- CeRhCd<sub>2</sub>In<sub>3</sub> [P-4m2], +1% (100) biaxial strain: DFT (PBEsol) unit cell dimension c 7.510 angstrom, mass density 8.465 g/cc, average nearest-neighbour interatomic distance 2.861 angstrom, minimum first-shell distance around Rh 2.694 angstrom, distance from Rh to its farthest first-shell neighbor 2.773 angstrom, strain perpendicular to the (100) plane -0.716 %
- MgZnO2 [P4/mmm], -1.5% biaxial strain in the (100) plane: DFT (PBE) unit cell dimension c 4.226 angstrom, mass density 5.199 g/cc, average nearest-neighbour interatomic distance 2.113 angstrom, minimum first-shell distance around Zn 2.113 angstrom, distance from Zn to its farthest first-shell neighbor 2.145 angstrom, strain perpendicular to the (100) plane 1.014 %